Within DFT-r2SCAN, NiIrFeV (Pmmm, no. 47) (biaxially strained by +1% in the (001) plane) (remark: doubtful) is found to have a D(E) averaged from about 0.2 eV below to about 0.2 eV above EF of 0.487 states/eV per atom, a mean carrier speed at the Fermi energy of 3.635 10⁵ m/s, a DOS spin polarization near EF of -68.23 %, a largest local magnetic moment (spin contribution) of 2.844 μ_B, a strain energy of 2.214 meV/atom and a mean in-plane stress σ∥ (positive = tensile) of 2.965 GPa.

Within DFT-HSE06, Al2ZnNi3 (P4/mmm, no. 123) is found to have a D(E) averaged from about 0.2 eV below to about 0.2 eV above EF of 0.289 states/eV per atom.

Within DFT-r2SCAN, Pt3Se (Cmcm) is found to have a D(E) averaged from about 0.2 eV below to about 0.2 eV above EF of 0.666 states/eV per atom.

Within HISS, CoMn7 (R-3m, no. 166) is found to have a D(E) averaged from about 0.2 eV below to about 0.2 eV above EF of 0.485 states/eV per atom, a DOS spin polarization near EF of -48.35 % and a largest local magnetic moment (spin contribution) of 4.416 μ_B.

Within DFT-PBEsol, MnPt4Ru5 (P4/mmm, no. 123) (at the lattice parameters of Fe5Pt4Mn) is found to have a D(E) averaged from about 0.2 eV below to about 0.2 eV above EF of 1.228 states/eV per atom.

iron(II) sulfide (P63/mmc, no. 194) was studied in LDA+SOC, where its D(E) averaged from about 0.2 eV below to about 0.2 eV above EF equals 1.082 states/eV per atom.

Within r2SCAN+rVV10, InV5C2 (Immm, no. 71) is found to have a D(E) averaged from about 0.2 eV below to about 0.2 eV above EF of 0.544 states/eV per atom.

MgFe2MnN (P4/mmm, no. 123) (biaxially strained by +2% in the (001) plane) was studied in DFT-HSE06, where its D(E) averaged from about 0.2 eV below to about 0.2 eV above EF equals 0.265 states/eV per atom, its DOS spin polarization near EF equals -65.02 % and its largest local magnetic moment (spin contribution) equals 3.084 μ_B.

Within DFT-PBEsol, HgCu2GeS2Te2 (Fmm2, no. 42) is found to have a D(E) averaged from about 0.2 eV below to about 0.2 eV above EF of 0.105 states/eV per atom.

Y4Si5Ge (C2/m) was studied in LDA (VWN), where its D(E) averaged from about 0.2 eV below to about 0.2 eV above EF equals 0.286 states/eV per atom.

Within DFT-PBEsol, Ni3PtGe4 (Pm, no. 6) ([010] axis strained uniaxially by +4.5%) is found to have a D(E) averaged from about 0.2 eV below to about 0.2 eV above EF of 0.327 states/eV per atom, a strain energy of 8.966 meV/atom and a uniaxial stress (tension positive) of 4.617 GPa.

Within WC, hexagonal ZrO (P-62m) is found to have a D(E) averaged from about 0.2 eV below to about 0.2 eV above EF of 0.052 states/eV per atom.

Within DFT-PBEsol, HfZrIr6B (F-43m) (+1.5% biaxial strain in the (001) plane) is found to have a D(E) averaged from about 0.2 eV below to about 0.2 eV above EF of 0.391 states/eV per atom, a strain energy of 9.856 meV/atom and a mean in-plane stress σ∥ (positive = tensile) of 7.408 GPa.

Within sX-LDA, yttrium hexaboride (Pm-3m, no. 221) is found to have a D(E) averaged from about 0.2 eV below to about 0.2 eV above EF of 0.112 states/eV per atom.

Within r2SCAN+rVV10, CoAu5 (P4/mmm) (+1.5% biaxial strain in the (001) plane, other dimensions held) (remark: doubtful: the run may have ended in a false, metastable or unconverged electronic or spin state) is found to have a D(E) averaged from about 0.2 eV below to about 0.2 eV above EF of 0.686 states/eV per atom, a DOS spin polarization near EF of -62.71 %, a largest local magnetic moment (spin contribution) of 2.103 μ_B, a strain energy of 35.80 meV/atom and a mean in-plane stress σ∥ (positive = tensile) of 4.929 GPa.

C15 Cr2Nb (at 4.5 gigapascals) was studied in rVV10, where its D(E) averaged from about 0.2 eV below to about 0.2 eV above EF equals 1.180 states/eV per atom.

IrMoTaSc (F-43m, no. 216) (at the lattice parameters of TiTaMoIr) was studied in WC, where its D(E) averaged from about 0.2 eV below to about 0.2 eV above EF equals 0.889 states/eV per atom and its mean carrier speed at the Fermi energy equals 3.464 10⁵ m/s.

Within PBEsol+SOC, TiRhPdGa (F-43m) is found to have a D(E) averaged from about 0.2 eV below to about 0.2 eV above EF of 0.875 states/eV per atom.

Within DFT-PBEsol, Sn2GeSiN4 (I-4) is found to have a D(E) averaged from about 0.2 eV below to about 0.2 eV above EF of 0.060 states/eV per atom.

Within HISS+SOC, SnNi2La2SiAs2 (P4mm, no. 99) (under biaxial strain of +1% in the (001) plane, other dimensions fixed) is found to have a D(E) averaged from about 0.2 eV below to about 0.2 eV above EF of 0.432 states/eV per atom.

Within DFT-r2SCAN, V5Mo (P-3m1) is found to have a D(E) averaged from about 0.2 eV below to about 0.2 eV above EF of 1.404 states/eV per atom, a VRH shear modulus G of 37.36 GPa, a VRH-averaged elastic modulus E of 105.7 GPa, a C11 of 251.6 GPa, a C12 of 175.9 GPa and a C13 of 193.5 GPa.

Within sX-LDA, Al3NiSc2 (R-3m, no. 166) is found to have a D(E) averaged from about 0.2 eV below to about 0.2 eV above EF of 0.555 states/eV per atom.

Within DFT-HSE06, La2SmO4Cl (P4/mmm, no. 123) is found to have a D(E) averaged from about 0.2 eV below to about 0.2 eV above EF of 0.343 states/eV per atom, a DOS spin polarization near EF of 100 % and a largest local magnetic moment (spin contribution) of 4.987 μ_B.

Within DFT (LDA), TiCuPt3Al (Amm2) is found to have a D(E) averaged from about 0.2 eV below to about 0.2 eV above EF of 0.591 states/eV per atom.